DFT results

[SevenNet-0 (machine-learned potential)] ilmenite cadmium metastannate [#148]: formation energy = -1.47 eV/atom
[r²SCAN+rVV10] Sn2Ge2SeSTe2 [Pm], +3% biaxial strain in the (001) plane, other dimensions held: mean in-plane stress, positive in tension = 1.985 GPa
[LDA] NiAs-type NbS [P63/mmc]: density of states within about 0.2 eV of the Fermi level = 0.636 states/eV per atom, mean Fermi velocity = 5.291 10⁵ m/s
[PBE] C (carbon), isolated sheet (remark: without LO-TO splitting): highest zone-center phonon = 1573 cm-1